* an O vacancy near the interface of amorphous Al2O3 on ZnO(11-20), 0.5 Å into the amorphous Al2O3 from interface 1: HSE06 (remark: one site in one model; one charge is only metastable; a lower structure may be missing; this method missed its lab check) trap energy E_T − E_V for the +2/0 transition, with respect to the ZnO valence band 3.46 eV